DFT results

DFT-LDA gives an Al_Ga center in Ga3Zr5 in P63/mcm (16.7% Al doping) a D(E) averaged from about 0.4 eV below to about 0.4 eV above E_F of 1.045 states/eV per atom.
HSE gives a Ge_Sn center in SnIn2Pd4Ca in R-3m (25% Ge doping) a D(E) averaged from about 0.4 eV below to about 0.4 eV above E_F of 0.284 states/eV per atom.
r²SCAN predicts that a sheet of Mg2MnCl6 in C2/m (1 layer) has an IP of 6.92 eV.
HSE predicts that a Ga_Al center in Al2Pt4LaMg in R-3m (1 in every 8 substituted) has a D(E) averaged from about 0.4 eV below to about 0.4 eV above E_F of 0.322 states/eV per atom.
r2SCAN+rVV10 predicts that a Ga_Zn center in zinc aluminum selenide in P-42m (1 in every 8 substituted) has a total spin moment per cell of 0.990 μ_B and a largest local magnetic moment (spin contribution) of 0.255 μ_B.
GGA-PBEsol gives Zn11CaBa2 in Immm a maximum phonon frequency at Γ (simulation cell) of 209.8 cm-1, a ν_H of 0.296, a polycrystalline longitudinal sound velocity of 3.486 km s⁻¹, a v_t (polycrystal) of 1.875 km s⁻¹ and a Debye temperature from elastic constants of 226.0 K.
HSEsol predicts that Li2BeGe in F-43m has a computed energy band gap of 0.62 eV.
r2SCAN+D3(BJ)-ATM+SOC predicts that Al2GaPSb2 in Imm2 has an electron effective mass m* of 0.20 m_0.
r²SCAN predicts that a neutral La vacancy in La4Rh3 in I-43d (28-atom cell) has an average outward displacement of the defect's nearest neighbors of 0.522 angstrom and a largest displacement magnitude among host-lattice atoms of 1.607 angstrom.
HSE gives the (101) face of Ga5CuTi4 in P4/m (t_film = 13.1 Å) a computed energy band gap of 0.00 eV.
HSE gives a neutral Zr vacancy in Zr4TaN4 in I4/m (36-atom cell, from the pure elements) (remark: doubtful: it includes the strain energy of another functional's geometry) a formation energy of 4.05 eV.
HSE predicts that the (11-20) face of ZnCaSbH in R-3m (t_film = 4.3 Å) has a surface energy γ of 0.43 J m⁻².
MS-PBEl predicts that a Vac_Ti^{0} center (next to 12 Ti) in ZnTi4 in I4/mmm (25-atom simulation cell, Ti-rich chemical potentials) (remark: doubtful: it includes the strain energy of another functional's geometry) has a formation energy of 2.38 eV.
r²SCAN gives a Cl_S center (site 3 of 4) in ReTaS4 in P-1 (1 in every 24 substituted) a D(E) averaged from about 0.4 eV below to about 0.4 eV above E_F of 0.237 states/eV per atom.
AM05 gives Zn substituting for B (site 2 of 5) in Al2B5N7 in R3m (5% Zn) (remark: doubtful) a total spin moment per cell of 0.002 μ_B and a largest local magnetic moment (spin contribution) of 0.000 μ_B.
GGA-PBEsol gives a Fe_Co center (site 3 of 3) in Cu2Ni5Co3 in P3m1 (8.33% Fe doping) a D(E) averaged from about 0.4 eV below to about 0.4 eV above E_F of 1.058 states/eV per atom, a spin polarization near the Fermi level of -64.09 %, a total spin moment per cell of 34 μ_B and a largest local magnetic moment (spin contribution) of 2.622 μ_B.
r²SCAN gives an Au_Ag center in Ag3K2RbSb2 in R-3m (1 in every 12 substituted) a cell parameter a of 6.211 angstrom, a unit cell dimension c of 22.86 angstrom, a mean dopant–neighbour distance over the 2 closest atoms of 2.681 angstrom and a ΔV_atom/V_atom of -0.262 %.
GGA-PBEsol predicts that the (001) face of CaLiAs in P4/nmm (t_film = 13.7 Å) has a surface energy γ of 0.60 J m⁻².
rVV10 predicts that a two-dimensional structure of SnIrS4 in P2/m (1 monolayer) has a workfunction of 6.38 eV.
HSE gives the (110) face of Zr2Hf3CN4 in I4mm (t_film = 4.5 Å) a D(E) averaged from about 0.2 eV below to about 0.2 eV above E_F of 0.388 states/eV per atom.
OFR2 predicts that the (10-10) face of Zn6Ti2Sc in P6/mmm (t_film = 19.1 Å) (remark: doubtful: it includes the strain energy of another functional's geometry) has a surface energy γ of 1.72 J m⁻².
GGA-PBEsol predicts that the (100) face of Sc2KRbAs2O in I4mm (t_film = 6.5 Å) has a workfunction of 3.02 eV.
GGA-PBEsol gives a slab model of the (110) surface of Cu2Au8Mn (slab thickness of about 8 Å, indexed in the ordered cell, Au atoms nearest the surface replaced with Ag) (remark: doubtful) a spin polarization near the Fermi level of -8.80 %.
r²SCAN gives ordered Hf0.5Zr0.5Ni6Sb in I4/mmm a density of 10.01 g/cc, a nearest-neighbor distance averaged over all atoms of 2.606 angstrom, a cell parameter a of 5.245 angstrom, a unit cell dimension c of 14.69 angstrom, an average nearest-neighbor distance around Hf (CN = 12) of 2.613 angstrom and an average nearest-neighbor distance around Zr (CN = 12) of 2.622 angstrom.
OFR2 predicts that a Cl_Se center (site 3 of 7) in Mo3TiSe7Te in P1 (1 in every 14 substituted) (remark: doubtful: it includes the strain energy of another functional's geometry) has an energy of substitution of 0.10 eV.
r²SCAN predicts that a Te_Se center (8-fold site) in CmSe2 in P4/nmm (1 in every 16 substituted) has a D(E) averaged from about 0.4 eV below to about 0.4 eV above E_F of 0.158 states/eV per atom, a spin polarization near the Fermi level of 0.52 %, a total spin moment per cell of 55.26 μ_B and a largest local magnetic moment (spin contribution) of 6.816 μ_B.
r2SCAN+D3(BJ) predicts that the (11-20) surface of FrRuF6 in R-3m (4.1 Å film) has an electron affinity χ of 5.92 eV.
DFT-LDA predicts that a Ga_Sn center in Sn2TaS4Se2 in P-3m1 (1 in every 8 substituted) has a D(E) averaged from about 0.4 eV below to about 0.4 eV above E_F of 0.347 states/eV per atom.
HSE gives the (010) face of AgSbSe in Pnma (t_film = 8.6 Å) (remark: doubtful: it includes the strain energy of another functional's geometry) a surface energy γ of 0.39 J m⁻².
r²SCAN predicts that IrZr6Sb2 in P-62m has a V/N of 21.9 Å3/atom.
MACE-MPA-0 (machine-learned potential) gives GaInCuTe4 in P222 an excess enthalpy over a mechanical mixture of P-42m CuGa2Te4 and P-42m CuIn2Te4 of 3.094 meV atom⁻¹.
HISS predicts that the (010) surface of Ba3Ag4Sn2 in C2/m (4.8 Å film) has a D(E) averaged from about 0.2 eV below to about 0.2 eV above E_F of 0.510 states/eV per atom.